Q: What does PET-MAD, by classical dynamics give for monoclinic ZrO2 in P21/c (temperature: 1000)?
A: The mean linear thermal expansion from 300 K to 1000 K in dynamics under a universal potential is 8.6 10⁻⁶/K.